First-principles data

Formula & Symmetry & Theory & Remark & ΔE_mix vs. Cccm SrGa2S2Se2 and Cccm SrAl2S2Se2 [meV atom⁻¹] \\
\hline
Sr2Al3GaS4Se4 & Pm & HSE06 hybrid DFT & doubtful: it includes the strain energy of another functional's geometry & 0.523 \\